Computed values

| compound | space group | functional | remark | theoretical band-gap energy [eV] | experiment |
|---|---|---|---|---|---|
| hexagonal CsAlF4 | - | HSE06 | - | 9.2 | - |
| NdTiNbO6 | P2_1/c, no. 14 | DD-r2SCANH | 4f levels left out | 5.0 | - |
| LiTiAl6 | Fm-3m, no. 225 | r²SCAN | - | 0.0 | - |
| kawazulite (Bi2Te2Se) | - | HSE06 | - | 0.7 | band gap = 0.3 eV |
| SrSn4Te5 | I4/m | HSE06 | - | 0.9 | - |
| Tl2SiP2 | Ibam | HSE06 | - | 0.0 | - |
| Ba5Cd2Ga3Pb | P-6m2 | r²SCAN | - | 0.0 | - |
| CaMg2GaN3 | Imm2, no. 44 | HSE06 | - | 2.5 | - |
| CuZn2ScS4 | R3m, no. 160 | HSE06 | - | 2.0 | - |
| Li2Si5O11 | C2, no. 5 | r²SCAN | - | 6.1 | - |
| Tl2AcAuTe3 | R3m, no. 160 | HSE06 | - | 0.4 | - |
| Li4(CN2)F2 | R-3m, no. 166 | HSE06 | - | 5.5 | - |
| Si2ON2 | Cc | HSE06 | - | 6.6 | - |
| Ge2(OH)3F | P31m | r²SCAN | - | 3.4 | - |
| RbBa2I4Cl | I4/mcm, no. 140 | r2SCAN+rVV10 | - | 3.9 | - |
| NaHoS2 | R-3m | HSE06 | 4f levels left out | 3.1 | - |